Simulation summary

1. activated complex through which WH(O)F3 and BH3 exchange ligands in the gas phase to form WH2(O)F2 and BH2F, step 2 of 2 on the singlet surface: ωB97X-D3(BJ) absolute frequency of the imaginary mode 81 cm^-1, net Hirshfeld charge on the first reactant moiety -0.10 e
2. transition state of the gas-phase reaction Ru(cymene) + C6H5OH → RuH(OC6H5)(cymene), singlet path; second reactant: a molecular model of a phenolic hydroxyl; surface modeled: an oxidised carbon mask, or a resist; cymene: p-cymene: ωB97X-D3(BJ) (remark: another of the model's groups binds in the highest saddle, which may lie too low) absolute frequency of the imaginary mode 1416 cm^-1, ruthenium–carbon interatomic distance (shorter additional reactant–reactant bond) 2.09 angstrom, Ru-C Mayer bond index for the shorter of the additional bonds between the reactant fragments 0.44, d(Ru–C) of the longer extra bond linking the two reactants 2.27 angstrom, Mayer bond order of the longer additional Ru-C bond between the two reactants 0.51, net Hirshfeld charge on the first reactant moiety 0.23 e
3. the transition state of the gas-phase abstraction Ga(C2H5)3 + CH3 → Ga(C2H4)(C2H5)2 + CH4, doublet path: ωB97X-D3(BJ) absolute frequency of the imaginary mode 1747 cm^-1, net Hirshfeld charge on the first reactant moiety 0.00 e, excess of spin-up over spin-down electrons on the first reactant's atoms 0.50
4. saddle point for gas-phase formation of SiHF2SiHI2 from SiH2I2 and SiF2 by insertion, singlet pathway: ωB97X-D3(BJ) absolute frequency of the imaginary mode 456 cm^-1, net Hirshfeld charge on the first reactant moiety 0.00 e
5. first-order saddle point on the gas-phase protolysis pathway from TaFI4 + HF to TaF2I3 + HI, singlet pathway: ωB97X-D3(BJ) absolute frequency of the imaginary mode 847 cm^-1, net Hirshfeld charge on the first reactant moiety 0.05 e
6. activated complex in the gas-phase protolytic reaction ScBr3 + CH3C(O)OH → Sc(CH3C(O)O)Br2 + HBr, singlet pathway: ωB97X-D3(BJ) absolute frequency of the imaginary mode 396 cm^-1, net Hirshfeld charge on the first reactant moiety -0.02 e
7. activated complex through which ZnH(C2H5) and SiH4 exchange ligands in the gas phase to form ZnH2 and SiH3CH2CH3, singlet pathway: ωB97X-D3(BJ) absolute frequency of the imaginary mode 437 cm^-1, zinc–silicon interatomic distance for the additional bond joining the reactants 2.40 angstrom, Mayer bond order (MBO) of the additional Zn–Si bond linking the reactants 0.44, net Hirshfeld charge on the first reactant moiety 0.10 e
8. transition state of the gas-phase ligand exchange Cu(acac)2 + SiCl4 → Cu(acac)Cl + SiCl3OC(CH3)(CHC(CH3)(O)), doublet path, step 1 of 2; acac: acetylacetonate: ωB97X-D3(BJ) absolute frequency of the imaginary mode 48 cm^-1, net Hirshfeld charge on the first reactant moiety 0.25 e, excess of spin-up over spin-down electrons on the first reactant's atoms 0.94